First-principles data

[r2SCAN meta-GGA] w-ZnO:Mg with Mg at 8.33% of cation sites, zero external stress, random alloy modelled by one Zn44Mg4O48 SQS, no domain walls (remark: not checked against measurements): piezoelectric stress constant e33 = 1.29 C/m², piezoelectric stress constant e31 = -0.64 C/m², piezoelectric stress constant e15 = -0.49 C/m², thin-film piezoelectric stress constant e31,f (clamped) = -1.30 C/m²
[DFT-LDA] polar orthorhombic (Pca21) ZrO2 with uncompensated vacancies on 3.12% of the O sites, (111) film at +2% biaxial strain, Zr32O62 cell, single domain, axis 1 the long one and 3 along the polarization as counted from fluorite (remark: not checked against measurements): piezoelectric stress constant e33 = -1.94 C/m², piezoelectric stress constant e31 = -1.48 C/m², piezoelectric stress constant e32 = -1.72 C/m², piezoelectric stress constant e15 = -0.26 C/m², piezoelectric stress constant e24 = 0.80 C/m²